Simulation summary

Calculations on an oxygen interstitial adjacent to titanium substituting for zirconium in monoclinic zirconia (net charge 0 e) with r²SCAN yield an O Bader charge (one atom, 3.4 Å from the defect center) of -1.31 e, an O Bader charge (one atom, 3.5 Å from the defect center) of -1.36 e and an O Bader charge (one atom, 3.8 Å from the defect center) of -1.29 e.
With r2SCAN on r2SCAN+rVV10 geometries, we obtain for an O atom (bonded to 2 O) of intact adsorbed O3 on fluorinated monoclinic HfO2(-111) surface (18.3 F/nm²) (adsorbate coverage of 0.76 per nm²) (remark: the surface is metastable, as it has a lower form; less sure, as electrons probably drifted into a level that the hole pulls down) a Bader charge of O with the core hole (hole charge included) of 0.14 e and a screening electrons gained by the adsorbate with the core hole (Bader count, which overstates charge transfer) of 0.72.
Calculations on a surface O atom (bonded to Si, and to Ta of the adsorbate; 0.1 Å above the adsorbate-free surface's top heavy atom) beside the adsorbed product of the step O-Ta(NMe2)4* + O3 → O-Ta(NMe2)3(NMeCH2-OOOH)* (earlier: Ta(NMe2)5 binds at O-H and loses NMe2 as HNMe2) on (101)-oriented α-cristobalite SiO2 with a single-silanol surface concentration of 4.9 × 10¹⁴ cm⁻² (adsorbate coverage of 0.61 per nm²) with r2SCAN on r2SCAN+rVV10 geometries (remark: the product may have lower forms) yield a Q_Bader of O (ground state) of -1.46 e and a Bader charge of O with the core hole (hole charge included) of -0.85 e.